DFT results

## tetragonal Al8PtCo2Fe (P4/mmm, No. 123), at 4 GPa
PBE results
density of states within about 0.4 eV of the Fermi energy: 0.576 states/eV per atom

## tetragonal Sr4As2O (I4/mmm, No. 139)
MACE-MPA-0 (machine-learned potential) results
V/N: 28 Å³/atom